{"formula": "rhombohedral IrAlF6", "sg": "No. 148", "xc": "r2SCAN", "stiffness matrix element C11 [GPa]": 102, "stiffness matrix element C12 [GPa]": -1.2, "stiffness matrix element C13 [GPa]": 46.9, "stiffness matrix element C33 [GPa]": 118, "stiffness matrix element C44 [GPa]": 79.0, "stiffness matrix element C14 [GPa]": -38.8}
{"formula": "olivine-type EuNaGeO4", "xc": "r2SCAN", "germanium 4p occupation number per atom": 1.0, "band center ε_4p − E_VBM of occupied Ge states [eV]": -3.91, "oxygen 2p occupation number per atom": 5.0, "band center ε_2p − E_VBM of occupied O states [eV]": -2.25}
{"formula": "rhombohedral Al3Tl2NaF12", "sg": "No. 166", "xc": "r2SCAN+SOC", "r²SCAN bandgap including SOC [eV]": 5.83}
{"formula": "InGeNbO6", "sg": "P42nm", "xc": "r2SCAN shifted to the HSE06 gap", "refractive index in the long-wavelength limit": 2.12, "ε∞": 4.48, "optical constant n at 589 nm": 2.17, "long-wavelength refractive-index anisotropy": 0.080, "birefringence Δn at 589 nm": 0.080, "V-number": 28}
{"formula": "cubic Mg3Y3N", "sg": "No. 227", "xc": "r2SCAN", "shear modulus [GPa]": 41.6, "Young's modulus of elasticity [GPa]": 103, "Poisson ratio": 0.23, "volumetric mass density [g/cm³]": 3.73, "bulk modulus [GPa]": 63.9, "A^U": 0.18}
{"formula": "Ca2MgCu3", "sg": "P63/mmc", "xc": "r2SCAN", "absorptive part of the interband relative permittivity at 0.5 eV": 115, "absorptive part of the interband relative permittivity at 0.75 eV": 67, "absorptive part of the interband relative permittivity at 1 eV": 34, "absorptive part of the interband relative permittivity at 1.25 eV": 21, "absorptive part of the interband relative permittivity at 1.5 eV": 13, "absorptive part of the interband relative permittivity at 2 eV": 5.3}
{"formula": "Au8Al", "sg": "I4/mmm", "xc": "r2SCAN", "calculated electronic band gap [eV]": 0.00}
{"formula": "tetragonal MnSrSbF", "sg": "No. 129", "xc": "r2SCAN", "energy above hull (E_hull) [meV/atom]": 0.0, "atomization energy per atom [eV atom⁻¹]": 4.17, "volumetric mass density [g/cm³]": 5.32, "E_form (SOC) [eV atom⁻¹]": -2.059}